Calculated properties

With PBE0-D3(BJ), we obtain for the gas-phase reaction BH3 → BH2 + H a B-L bond length in the reactant (L = leaving ligand, bound through H) of 1.193 Å, a summed Wiberg-Mayer bond order to the departing ligand of 1.00, a relaxed stretching force constant of the bond being broken of 381 N/m, a q_Bader(leaving ligand) in the reactant of -0.63 e and a vertical electronic dissociation energy (unrelaxed fragments) of 451 kJ mol⁻¹.
With PBE0-D3(BJ), we obtain for the gas-phase reaction BH(NMe2)2 → B(NMe2)2 + H a B-L bond length in the reactant (L = leaving ligand, bound through H) of 1.202 Å, a summed Wiberg-Mayer bond order to the departing ligand of 0.95, a relaxed stretching force constant of the bond being broken of 356 N/m, a q_Bader(leaving ligand) in the reactant of -0.64 e and a vertical electronic dissociation energy (unrelaxed fragments) of 449 kJ mol⁻¹.